{"compound": "PdPtBi2", "space_group": "P-3m1", "method": "r2SCAN+rVV10", "net magnetization [μB/atom]": 0.0}
{"compound": "Co7PdSi16", "space_group": "Fm-3m", "method": "r2SCAN", "ρ [g cm⁻³]": 5.21, "energy relative to the most stable decomposition products [meV atom⁻¹]": 13, "cohesive energy E_c [eV/atom]": 5.04, "N(E_F) [per eV per atom]": 0.30}